DFT results

With harmonic transition-state theory on rev-vdW-DF2, we obtain for MoF2* → MoF* + F* on Mo(110) precovered with 10.7 C/nm² (1.12 nm² surface supercell) (remark: this method missed its lab check on clean surfaces' barriers; the surface itself rearranges; the layer rearranges into a lower form than its reference; the layer has a lower arrangement that the search missed; the layer rearranges into a higher form than its reference, and a lower one may exist; may include a further rebuilding of the surface; the saddle is mainly another motion than the bond's breaking) a log10 of the backward rate constant in s⁻¹ (300 °C, per site at unit coverages) of 11.3.